Calculated properties

When tetragonal Zr$_{4}$MnFe$_{3}$ [P4/mmm, tetragonal] is calculated with DFT (r2SCAN), the d ln μ/d ln V of the magnetic moment μ is 2.31 and the bulk modulus −V(∂P/∂V) is 90.6 GPa.
We ran r²SCAN+rVV10 on hexagonal Ba$_{2}$Sr$_{3}$As$_{3}$ [P6$_{3}$/mcm, hexagonal] and found that its d ln μ/d ln V of the magnetic moment μ is -0.28 and its bulk modulus −V(∂P/∂V) is 29.8 GPa.
We ran DFT (r2SCAN) on cubic VIr$_{7}$ [Fm-3m, cubic] and found that its d ln μ/d ln V of the magnetic moment μ is 7.61 and its bulk modulus −V(∂P/∂V) is 353 GPa.
When orthorhombic CaNb$_{2}$F$_{11}$ [Ibam, orthorhombic] is calculated with DFT (r2SCAN), the d ln μ/d ln V of the magnetic moment μ is 0.04 and the bulk modulus −V(∂P/∂V) is 64.6 GPa.
When VAl5 [P6322] is calculated with DFT (r2SCAN), the d ln μ/d ln V of the magnetic moment μ is 4.85 and the bulk modulus −V(∂P/∂V) is 104 GPa.
When monoclinic Sr$_{3}$Ir$_{4}$Zn$_{2}$ [C2/m, monoclinic] is calculated with DFT (r2SCAN), the d ln μ/d ln V of the magnetic moment μ is 3.92 and the bulk modulus −V(∂P/∂V) is 85.6 GPa.
We ran r²SCAN+U on monoclinic Sr$_{5}$Ca$_{3}$Mn$_{7}$FeO$_{24}$ [Cm, monoclinic] and found that its d ln μ/d ln V of the magnetic moment μ is 0.53 and its bulk modulus −V(∂P/∂V) is 180 GPa.
We ran r²SCAN+rVV10 on monoclinic NiCoMnS$_{3}$ [P2$_{1}$/m, monoclinic] and found that its d ln μ/d ln V of the magnetic moment μ is 0.62 and its bulk modulus −V(∂P/∂V) is 28.9 GPa.
We ran r²SCAN+U on triclinic La$_{4}$CuMn$_{3}$O$_{12}$ [P-1, triclinic] and found that its d ln μ/d ln V of the magnetic moment μ is 0.44 and its bulk modulus −V(∂P/∂V) is 163 GPa.
We ran DFT (r2SCAN) on tetragonal Nb$_{2}$Ru$_{3}$In [P4/mmm, tetragonal] and found that its d ln μ/d ln V of the magnetic moment μ is 4.92 and its bulk modulus −V(∂P/∂V) is 214 GPa.
We ran DFT (r2SCAN) on MnPd7 [Cmmm] and found that its d ln μ/d ln V of the magnetic moment μ is 0.25 and its bulk modulus −V(∂P/∂V) is 173 GPa.
We ran DFT (r2SCAN) on cubic Cr$_{2}$Co$_{21}$B$_{6}$ [Fm-3m, cubic] and found that its d ln μ/d ln V of the magnetic moment μ is 1.64 and its bulk modulus −V(∂P/∂V) is 214 GPa.